{"compound": "gas-phase dissociative ionization e⁻ + OEt → HCHO + CH3⁺ + 2 e⁻", "system": "parent molecule: ethoxyl radical", "method": "ωB97M-V//ωB97X-D3(BJ)", "remark": "not checked against measurements; a structure keeps a stray imaginary mode", "thermochemical threshold at 0 K [eV]": 10.34}
{"compound": "*MoOCl3 + *Zn → *MoOCl2 + *ZnCl on Mo(110)", "method": "harmonic transition-state theory on rev-vdW-DF2", "remark": "this method missed its lab check on barriers; only an estimate, as no saddle converged", "log10 of the forward rate constant in s⁻¹ at 200 °C, per site at unit coverages": 5.2, "log10 of the forward rate constant in s⁻¹ at 300 °C, per site at unit coverages": 6.6, "log10 of the forward rate constant in s⁻¹ at 400 °C, per site at unit coverages": 7.5, "log10 of the site-normalized backward rate constant in s⁻¹ at unit coverages, 300 °C": 8.4}